Computed values

tetragonal YCmV₂O₈ (I4̄m2); r2SCAN; mean electron effective mass 1.10 electron masses